B1 ZrN, (001) surface, 9.1 Å film / revPBE / work function Φ: 1.9 eV; vs measured: ZrN (Fm-3m): work function 3.9 eV
Co (space group Fm-3m), (110) surface, 8.6 Å film / PBEsol / work function Φ: 4.6 eV; vs measured: Co (fcc, Fm-3m): work function 5 eV
Bi$_{2}$Te$_{3}$, Si substitutional on Bi in a sheet, 25% Si / PBE / work function Φ: 4.9 eV
HfVNiSi$_{2}$ (space group I$\bar{4}$m2), (100) surface, 7.5 Å film / PBE / work function Φ: 4.3 eV
AgCuAl (space group Imm2), (010) surface, 7.9 Å film / r2SCAN / work function Φ: 4.1 eV
WMo (space group Pmmm), (001) surface, 6.7 Å film / PBE / work function Φ: 4.7 eV
Hf2ZrSe5Te, neutral Te-on-Se antisite (site 3 of 5) in a sheet, 27-atom cell / LDA (remark: doubtful) / work function Φ: 5.2 eV
Hf2TiMoC4 (space group C2/m), (010) surface, 7.9 Å film / PBE / work function Φ: 3.6 eV
Mg3Zn2O5 (space group C2/m), (100) surface, 8.7 Å film / PBE+D3(BJ) / work function Φ: 5.2 eV
Sb2Te3, As substituting for Te (6-fold site) in a sheet, under -2% of biaxial strain in its plane, 16.7% As / PBE / work function Φ: 4.9 eV
AlB$_{2}$ (space group P6/mmm), (11$\bar{2}$0) surface, 6.0 Å film / rev-vdW-DF2 / work function Φ: 5.0 eV
ordered Cs$_{0.5}$Rb$_{0.5}$ (space group P2$_{1}$/m), (010) surface, 8.4 Å film / PBEsol / work function Φ: 2.2 eV
O3-NaCoO$_{2}$, (11$\bar{2}$0) surface, 8.8 Å film / revPBE / work function Φ: 2.9 eV
HgPb$_{2}$Sn (space group Cm), (010) surface, 5.1 Å film / PBEsol / work function Φ: 4.1 eV
rocksalt HfC (space group Fm$\bar{3}$m), (001) surface, 13.9 Å film / PBEsol / work function Φ: 4.2 eV; vs measured: HfC (Fm-3m): work function 3.47 eV (298 K)
LaY (space group R3m), (11$\bar{2}$0) surface, 5.5 Å film / PBE / work function Φ: 2.8 eV
ordered TaAs$_{0.5}$P$_{0.5}$ (space group P$\bar{6}$m2), (11$\bar{2}$0) surface, 6.7 Å film / PBE / work function Φ: 4.4 eV
TaWO$_{4}$ (space group Cmmm), (010) surface, 7.0 Å film / PBEsol / work function Φ: 5.2 eV
IrPd$_{2}$NiGe$_{2}$ (space group P$\bar{4}$m2), (001) surface, 6.4 Å film / PBE / work function Φ: 4.6 eV
MoCrSi2 (space group P21), (001) surface, 9.4 Å film / PBEsol / work function Φ: 4.2 eV
VTiCN (space group R3m), (11$\bar{2}$0) surface, 8.8 Å film / vdW-DF2 / work function Φ: 3.8 eV
LiIrGa$_{2}$ (space group Fm$\bar{3}$m), (110) surface, 8.5 Å film / PBEsol / work function Φ: 4.1 eV
Ni$_{2}$Cu$_{3}$ (space group C2/m), (100) surface, 3.6 Å film / PBEsol / work function Φ: 4.8 eV
PtGe2 (space group Pnnm), (010) surface, 12.4 Å film / r2SCAN / work function Φ: 4.7 eV